DFT results

- 4H-carborundum, B_C–P_C, 4H polytype, charge +1, spin 1/2, on the quasi-cubic site of C and the quasi-cubic site of C, about C1 symmetry, nucleus: B with 4 Si at 1.93 to 2.01 Å, part of the defect and with the most spin: r²SCAN on HSE06 geometries nuclear quadrupole coupling constant of ¹¹B 1.82 MHz, Voronoi atomic spin population ρ 0.304 electrons